a mean-field microkinetic model on RPBE//rev-vdW-DF2 (worse than guessing on published processes) predicts that thermal atomic layer deposition of Rh on the (111) face of rhodium from (η5-cyclopentadienyl)bis(η2-ethene)rhodium and then HCHO (doses: 10 Pa for 2 s then 100 Pa for 10 s, with 5 s purges) (remark: this model missed its lab check; the model has no sink for the precursor's carbon, so any that stays limits growth; no growth of Rh; that may be false, as this functional puts deposition too far uphill) has a net Rh loading per cycle at T = 100 °C of 0.00 atoms/nm², a net Rh loading per cycle at T = 200 °C of 0.00 atoms/nm², a net Rh loading per cycle at T = 300 °C of 0.00 atoms/nm² and a net Rh loading per cycle at T = 400 °C of 0.00 atoms/nm².
r²SCAN gives Zr substituting for Ni at the Σ3 (112)[1-10] symmetric tilt grain boundary in NiAl with the CsCl structure (one solute atom per 0.80 nm²) (remark: not checked against measurements) a minimum segregation energy over all sites, relative to a substitutional site in bulk NiAl (negative if bound) of -0.97 eV.
PBE0-D3(BJ)//ωB97X-D3(BJ) gives the gas-phase dissociative ionization e⁻ + Nb(OEt)3 → Nb(OEt)2⁺ + OEt + 2 e⁻ (remark: not checked against measurements; a structure keeps a stray imaginary mode) a 0 K thermochemical threshold energy of 10.31 eV.
ωB97M-V//ωB97X-D3(BJ) gives the gas-phase dissociative ionization e⁻ + AsH(NMe2) → As(NMe2) + H⁺ + 2 e⁻ (remark: not checked against measurements; a ground state's spin is unsure) a 0 K thermochemical threshold energy of 16.38 eV.
DD-PBE0 on HSE06 geometries predicts that the B-B pair (B_C–B_C) in 4H-carborundum (4H polytype, charge +1, spin 1/2, on the quasi-cubic site of C and the quasi-cubic site of C, about C1 symmetry, nucleus: C with 4 Si at 1.88 to 1.90 Å, 2.97 Å from the atom with the most spin) (remark: probably depends on the cell's size) has a carbon-13 contact hyperfine coupling of 16.8 MHz, a ¹³C anisotropic hyperfine parameter b (A∥ = a + 2b) of 11.9 MHz and a Voronoi spin population of the atom of 0.113 electrons.
optB88-vdW//r²SCAN+rVV10 predicts that the reaction O-H* + Hf(NMe2)4 → O-Hf(NMe2)3* + HNMe2 (Hf(NMe2)4 = tetrakis(dimethylamido)hafnium) at a full inhibitor layer of aniline (bound by aniline + OH* → C6H6N* + H2O; 2.7 per nm²), less one molecule per cell, on amorphous TiO2 with 4.1 OH per nm² (1.46 nm² cell) (remark: not checked against measurements; one patch of a glass that a learned potential made) has a ΔEr for forming the adsorbed products from the non-interacting reactants of -3.36 eV.
rev-vdW-DF2//r²SCAN+rVV10 gives the etch step CF3I(g) → CF3 (on 2 Mg and 1 O) + I (on 2 Mg) (CF3I breaking its C-I bond) on bare MgO(100) slab (1.41 nm² cell) (remark: not checked against measurements; a lower path may exist) an Ea (from the adsorbed state) of 2.02 eV, a barrier height relative to the separated reactants of 1.68 eV, a backward activation energy Ea,b of 2.95 eV and an effective barrier (largest energy rise from an earlier to a later state along the pathway) of 2.02 eV.
rev-vdW-DF2//r²SCAN+rVV10 predicts that (cyclopentadienyl)trimethoxohafnium adsorbed on a full inhibitor layer of aniline (bound by aniline → C6H6N* + ½ H2; 2.0 per nm²) on W(110) (clean surface) (1.48 nm² cell) (remark: not checked against measurements) has a molecular adsorption energy, E(surface + molecule) − E(surface) − E(molecule) of -0.92 eV.
PBE0-D3(BJ)/SMD//B3LYP-D4 gives the oxidation of the Ge–H bond in the germanium cluster model GeH(GeH3)(OH)-H by HO2⁻ in water (3 further explicit waters, etchant at 1 mol/L, multistep oxidation) (remark: this method missed its lab check) a ΔG of the reactant complex vs. separated reactants (25 °C) of 10.4 kJ mol⁻¹, a Gibbs energy of the addition intermediate at 25 °C measured from the isolated reactants of 18.7 kJ mol⁻¹, a G(TS2) − G(separated reactants) at 25 °C (TS2: H–O formation, Ge–H and O–O cleavage) of 99.2 kJ mol⁻¹ and a product-complex free energy at 25 °C, referenced to the free reactants of -358.0 kJ mol⁻¹.
DLPNO-CCSD(T)/CBS//B3LYP-D4 plus ωB97M-V/SMD solvation predicts that the HF-induced splitting of the Si–N bond in a water-solvated silicon nitride cluster (Si(NH2)2(OH)-NHSiH3) (3 further explicit waters, etchant at 1 mol/L, associative path) (remark: this method missed its lab check; the change with temperature is unreliable; probably overstates the barrier, as another protonated group would leave first; ωB97M-V's Si-N barriers are far below those from measured etch rates) has a log10 of the Eyring rate constant per bond (s⁻¹) at 80 °C and 1 M etchant of 4.2.
B3LYP-D4/C-PCM predicts that the intermediate in the aqueous cleavage of the Si-N bond of Si(NH2)-NH at a corner of the cage Si4(NH)6, whose other corners bear H (a cluster model of silicon nitride) by water (helped by H3PO4) (3 further explicit waters, etchant at 1 mol/L, associative path; at this point: adduct) has a length of the Si–N bond to the leaving group of 2.002 Å, an internuclear separation R(Si–O) of the new bond of 1.918 Å and an angle between the newly bound group and the leaving group at the reaction center of 177 deg.
RPBE//rev-vdW-DF2 gives CHCO* + O* → CCO* + OH* on Cu(111) (remark: not checked against measurements) a reaction energy with each species adsorbed separately of -0.56 eV.
PBEsol (partly with r²SCAN force constants) + T-matrix and Boltzmann transport predicts that an Er substitutional on Si in β-trisilicon tetranitride (charge -1, no free-carrier scattering, 1e20 defects/cm³, averaged over directions) (remark: the same calculation in r2SCAN missed its lab check on dopants that give free carriers; this method makes the pure crystal's conductivity far too high) has a LTC at room temperature with the defect modelled solely by its mass difference ΔM of 60.9 W/m·K.
ωB97X-D3(BJ) predicts that the transition state of the gas-phase reaction Hf(CH3O)3Cp + C6H5OH → Hf(OC6H5)(CH3O)3 + CpH (singlet path; second reactant: a molecular model of a phenolic hydroxyl; surface modeled: an oxidised carbon mask, or a resist) has a magnitude of ν_imag of 1059 cm-1 and a Hirshfeld charge of the first reactant fragment of 0.05 e.
ωB97M-V//ωB97X-D3(BJ) predicts that dissociative ionization of gas-phase BCl2(PH3) by electron impact to give BCl(PH3)⁺ + Cl + 2e⁻ (remark: not checked against measurements) has a 0 K thermochemical threshold energy of 11.31 eV.
LAK on r²SCAN geometries gives an O atom (bonded to 3 In; 3.71 Å from the defect) at an O vacancy (charge 0; the missing O was bonded to 1 In, 1 Ga and 1 Zn; nearest metals Zn at 1.6 Å, Ga at 1.8 Å, In at 2.5 Å, Zn at 2.6 Å and In at 3.1 Å) in InGaZnO4 (amorphous, low density, 5.24 g/cm³) (remark: such values missed their lab check; a learned potential made the glass) a ¹⁷O C_Q of 4.11 MHz.
HSE06 on r²SCAN geometries gives cubic SiC (3C, F-43m) with 6.25% of the carbon atoms replaced by nitrogen (3.0×10²¹ cm⁻³) (periodic array of neutral dopants, at the undoped r2SCAN lattice, no spin-orbit coupling) (remark: not checked against measurements) a doping-induced shift of the lowest level of the split conduction band edge of -0.460 eV, a fraction of conduction-band-edge spectral weight in the lowest of the split levels of 32 %, a shift with doping of the next-to-lowest level of the split conduction band minimum (CBM) of -0.047 eV and a fraction of conduction-band-edge spectral weight in the second lowest of the split levels of 67 %.
ωB97M-V/SMD//B3LYP-D4 gives Zn-O bond cleavage in Zn(OH)(H2O)2-OSn(OH)3 (a cluster model for In, Ga, Zn or Sn oxides such as IGZO or ITO) by aqueous H3PO4 (3 further explicit waters, etchant at 1 mol/L, a path on which the metal first binds the new group) (remark: this method missed its lab check; the metal has fewer neighbors than in many solids, so may react far more easily than its film; the metal may hold too few waters; ωB97M-V's barriers on metals are below measured ones; forms with a further bridge, which can be much lower, were left out) a gas-phase electronic energy term in the Gibbs free energy barrier ΔG‡ at 25 °C of 49.9 kJ mol⁻¹, an implicit-solvent correction to the activation free energy at 25 °C of -33.4 kJ mol⁻¹, a ΔZPE term of the free-energy barrier ΔG‡ at 25 °C of -4.3 kJ mol⁻¹, a ΔH_therm contribution to ΔG‡(25 °C) of -1.5 kJ mol⁻¹ and a contribution of the entropy of activation to ΔG‡ at 25 °C (−TΔS‡) of 3.3 kJ mol⁻¹.
PBEsol gives Sn-doped polar orthorhombic ZrO2 (Pca2₁) with Sn on 12.5% of cation sites (stress-free, one quasi-random Zr28Sn4O64 cell, uniform polarization reversal with the polar and spacer layers swapping roles) (remark: not checked against measurements; another path to the same state is lower) a polarization switching barrier of 61.7 meV per formula unit.
r²SCAN+rVV10//rev-vdW-DF2 in VASP predicts that MnP-type iridium monosilicide in Pnma has an enthalpy of formation of -0.72 eV atom⁻¹. Measurements on it find a formation enthalpy of -128 kJ/mol (298 K).
r²SCAN predicts that an O atom (bonded to 3 In and 1 Ga; 3.87 Å from the defect) at an O vacancy (charge 0; the missing O was bonded to 4 In; nearest metals In at 1.9 Å, In at 2.1 Å, In at 2.2 Å, In at 2.6 Å and In at 3.6 Å) in a-In-Ga-O (cation ratio In:Ga = 2:1) (remark: such values missed their lab check; a learned potential made the glass; it may ionize in a larger cell) has a ¹⁷O C_Q of -1.95 MHz and a ηQ of 0.71.
harmonic transition-state theory on optB88-vdW//rev-vdW-DF2 predicts that the elementary step SiHOH* + * → OH* + SiH* on tetragonal MoSi2(112) with Si termination (remark: the same calculation in rev-vdW-DF2 missed its lab check on barriers; the surface itself rearranges) has a log10 of the site-normalized backward rate constant in s⁻¹ at unit coverages, 300 °C of 6.9.
harmonic transition-state theory on rev-vdW-DF2 predicts that loss of one I atom from adsorbed SiBr2I2 to the surface, forming SiBr2I* and I*, on Si-terminated Mo3Si(110) (remark: this method missed its lab check on barriers; the barrier may be too low, as DFT didn't follow the whole path; the saddle is mainly another motion than the bond's breaking) has a log10 of the forward rate constant in s⁻¹ at 200 °C of 8.8, a log10 of the forward rate constant in s⁻¹ at 300 °C of 9.5, a log10 of the forward rate constant in s⁻¹ at 400 °C of 9.9, a log10 of the site-normalized backward rate constant in s⁻¹ at unit coverages, 300 °C of 4.9 and a log10 of the reactive sticking coefficient at 300 °C of 0.0.
r²SCAN+rVV10//rev-vdW-DF2 gives an adlayer of cod on Pt(111) (1.69 nm² cell, cod: 1,5-cyclooctadiene) (remark: not checked against measurements; a forced packing, past saturation) a mean adsorption energy (per adsorbate, negative for favorable adsorption) at a surface density of 3.5 nm⁻² of -1.82 eV and a mean adsorption energy (per adsorbate, negative for favorable adsorption) at a surface density of 4.1 nm⁻² of -1.16 eV.